First-principles data

r²SCAN+rVV10//rev-vdW-DF2 run on Zn(C2H5)2(ads) → Zn(C2H5)(ads) + C2H5(ads) on Cl-covered Rh(111), initial Cl coverage 6.0 atoms nm⁻², periodic surface cell of 1.01 square nanometres (remark: the same calculation in rev-vdW-DF2 missed its lab check on clean surfaces' barriers; the slab's lower magnetic state isn't used) finished: reaction barrier measured from the adsorbed reactant = 0.02 eV
r²SCAN+rVV10//rev-vdW-DF2 run on the reaction SiH2OC(CH3)(CHC(CH3)(O))* → acac* + SiH2* on Mo(321), acac: acetylacetonate (remark: the same calculation in rev-vdW-DF2 missed its lab check) finished: reaction barrier measured from the adsorbed reactant = 0.71 eV
r²SCAN+rVV10//rev-vdW-DF2 run on reaction Ru(C6H6)(chd)* → Ru(cyclo[CCHCHCHCHCH])(chd)* + H* on Ru(0001) precovered with 3.8 NH per nm², 1.59 nm² cell, chd: 1,3-cyclohexadiene (remark: the same calculation in rev-vdW-DF2 missed its lab check on clean surfaces' barriers) finished: reaction barrier measured from the adsorbed reactant = 0.85 eV, difference in gas-referenced transition-state energy between the covered and clean surfaces (covered − clean) = 0.77 eV
RPBE//rev-vdW-DF2 run on the reaction BBB* → B2* + B* on Ir(111) finished: reaction barrier measured from the adsorbed reactant = 0.69 eV
r²SCAN+rVV10//rev-vdW-DF2 run on the reaction SiH2OCH3* → SiHOCH3* + H* on Si-terminated ZrSi2(021) (axes c < a < b) (remark: the same calculation in rev-vdW-DF2 missed its lab check) finished: reaction barrier measured from the adsorbed reactant = 0.54 eV
RPBE//rev-vdW-DF2 run on Al(CH3CH(CH2)CH3)2Cl* → Al(CH3CH(CH2)CH3)2* + Cl* on the Al/Ni-terminated NiAl(110) surface (remark: the saddle has no imaginary mode on a rigid slab) finished: reaction barrier measured from the adsorbed reactant = 0.39 eV, apparent activation energy relative to the gas-phase reactant = 0.48 eV
rev-vdW-DF2 run on elementary step AlHCl2* → AlCl2* + H* on the Al-terminated (110) surface of γ-TiAl (remark: this method missed its lab check) finished: reaction barrier measured from the adsorbed reactant = 0.11 eV, apparent activation energy relative to the gas-phase reactant = -1.85 eV
rev-vdW-DF2 run on the reaction SiH2OC(CH3)(CHC(CH3)(O))* → SiHOC(CH3)(CHC(CH3)(O))* + H* on Sc/Si-terminated ScSi(010) (axes c < a < b) (remark: this method missed its lab check; the program warned about an electronic state; the barrier may be too low, as DFT didn't follow the whole path) finished: reaction barrier measured from the adsorbed reactant = 0.40 eV